Simulation summary

Q: What does HISS give for a Bi_B center in cubic BAs (space group F-43m, No. 216) (N↑ − N↓ equivalent to 1 μB at q = +1 and 0 μB at q = 0) (remark: this method missed its lab check)?
A: The charge-state transition level (0/+1) referenced to the VBM is 1.37 eV and the charge-state transition level (0/+1) under the CBM is 0.78 eV.

Task: estimate the optB86b-vdW on r2SCAN geometries result for vacancy-mediated migration of Pd in Ni2Al3 (space group P-3m1, No. 164) (substituting for Al, as a complex with a vacant Al site) (remark: the same calculation in r2SCAN missed its lab check).
Answer: activation energy for diffusion with a frozen-in vacancy concentration 0.86 eV